* Si$_{28}$B$_{6}$P$_{4}$O$_{75}$ model of BPSG with three B and two P for every 14 Si, reaction B-O + NH3 → B-NH2 + H-O of one molecule with one B-O bond, at the top of the reaction barrier for one typical bond of 1.37 Å, first shell of 3 O around the attacked B and 1 B + 1 Si around the departing O, whose bond angle is 138°: r2SCAN+rVV10 (remark: the glass is a bond-switching model) Bader charge of the attacked B 2.40 e, Bader charge of the leaving O -1.52 e, Bader charge of the molecule's N -1.54 e, Bader charge of the transferred H 0.59 e